{"compound": "ScGe", "space_group": "Cmcm", "system": "(110) surface, 11.1 Å film", "method": "DFT (PBE)", "density of states within about 0.2 eV of the Fermi level [states/eV per atom]": 0.573}
{"compound": "Co", "space_group": "Fm-3m", "system": "(111) surface, 10.0 Å film", "method": "DFT (PBE)", "remark": "doubtful", "density of states within about 0.2 eV of the Fermi level [states/eV per atom]": 2.559}